DFT results

crystal; space group; case; functional; formation enthalpy [eV/atom]
CP2Sr2Y2; Pnma, orthorhombic; -; r2SCAN; -0.99
GaLaMoO6; Pna21, orthorhombic; -; r2SCAN; -2.62
GeSiS; P4/mmm; -; r2SCAN+rVV10; -0.25
In3N5Y2; Cmc21, orthorhombic; -; r2SCAN; -0.74
AlGaPd; P4/nmm, tetragonal; -; r2SCAN; -0.54
Ge2Sn3; C2, monoclinic; -; r2SCAN; 0.05
Cs2NbTe5Ti2; P-6m2, hexagonal; -; r2SCAN; -0.84
CuFeSc2O5; P-6m2; -; r2SCAN+U; -2.74
CrGe3; Pmma, orthorhombic; -; r2SCAN; 0.07
AlInO5Sr2; P21/c, monoclinic; -; r2SCAN; -2.82
N3RhTi4; R-3m, rhombohedral; -; r2SCAN; -1.60
HMn2O4; Pm, monoclinic; -; r2SCAN+U; -1.75
Ru3Si; Pmma, orthorhombic; -; r2SCAN; -0.29
CuIrSi2; C2/m, monoclinic; -; r2SCAN; -0.39
C2MoTa; R-3m, rhombohedral; -; r2SCAN; -0.27
BaTiSnO5; Pbam; no spin; r2SCAN; -2.74
Mn3Na2O4; P-3m1, trigonal; -; r2SCAN+U; -1.72
PtSnO4; P2/m; -; r2SCAN; -1.22
NbSb2TiZr2; Immm, orthorhombic; -; r2SCAN; -0.70
C9Ga9Mn12Nb4Zr2; C2/m, monoclinic; -; PBEsol; -0.37
N4NbNiTa2; Pnnm, orthorhombic; -; r2SCAN; -0.91
double perovskite CoIrLa2O6; -; -; r2SCAN+U; -2.50
PtV2Te3; Cm; -; r2SCAN+rVV10; -0.53
Al20In6Sc27W; Pm-3m, cubic; -; PBEsol; -0.44